According to r2SCAN+rVV10 with PBEsol's Born charges and ε∞, an anatase TiO2 supercell of 12 formula units with 2 Ti replaced by Bi and 1 O vacancy (lowest arrangement found, stress-free, space group P1, the ideal anatase cell's axes a ≤ b, single domain at 0 K and fixed strain) (remark: this method missed its lab check; the anatase cell is partly reconstructed) has an effective dielectric constant along the b axis over a ±1 MV/cm field range of 29.2, a ΔPb at 1 MV/cm (stiffer polarity) of 2.46 μC/cm², an ESD at 1 MV/cm along b (stiffer bias polarity) of 1.22 J/cm³, a b-axis polarization induced by a 1 MV/cm field of the softer polarity of 2.54 μC/cm² and an energy-storage density W at E = 1 MV/cm (E ∥ b, softer polarity) of 1.28 J/cm³.